O at the Σ5 (310)[001] symmetric tilt grain boundary in fcc Ir, one solute atom per 0.94 nm² by r²SCAN (remark: not checked against measurements) => surface binding energy of the solute relative to a substitutional site in bulk Ir, negative for binding, for the site inherited from the cleaved boundary -4.12 eV
W at the coincidence interface of Ir(111) with two sheets of graphene, one solute atom per 0.83 nm², matched at 13:16 surface cells, rotated by 13.9°, graphene strained by -0.5% and -0.5% by r2SCAN+rVV10 (remark: not checked against measurements; an idealized interface, with no sites tried inside the graphene) => ΔE_seg (free surface) for a solute moving from a bulk Ir substitutional site onto the Ir fracture surface, negative if bound -0.40 eV
solute Mo at the coherent Ir(111)/Ru(0001) heterointerface, one impurity atom per 0.77 nm², near-coincidence match of 1:1 surface cells, in-plane rotation 0°, misfit accommodated by straining the ruthenium 0.5% and 0.5% by r²SCAN (remark: not checked against measurements; an idealized interface, with no sites tried inside the Ru; the conductor would break within itself first) => ΔE_seg (free surface) for a solute moving from a bulk Ir substitutional site onto the Ir fracture surface, negative if bound -0.33 eV